Calculated properties

formula  system  functional  remark  lower limit of the common logarithm of the Cu(111)-to-SiOCH uptake-rate ratio at 150 °C  log10(uptake rate on Cu(111) / uptake rate on SiOCH) at 150 °C, upper limit
Cu(111) (bare) versus SiOCH, represented by methylated amorphous SiO₂ with 2.8 Si–CH₃ and 1.4 OH per nm²  initial uptake of bis(ethylcyclopentadienyl)ruthenium after the inhibitor (tert-butyl)(dimethylamino)dimethylsilane (100 Pa; a full layer wherever it stays), partial pressure of the precursor: 10 Pa  transition-state theory on r2SCAN+rVV10 (no better than guessing on published processes)  this method missed its lab check on sticking probabilities; first steps on ideal surfaces, not a film's selectivity; one patch of a glass that a learned potential made; the limits are for a further step that takes 1 s or no time; the slab may have a lower form; this approach missed its lab check on selectivity; uptake on Cu(111) may be too high; uptake on SiOCH may be too high  26.6  29.1